{"formula": "1T-TiS2", "sg": "P-3m1, trigonal", "case": "Si on the S site, 1/18 substitution", "xc": "DFT (LDA)", "theoretical energy of the lowest unoccupied state relative to the highest occupied state [eV]": 0.000}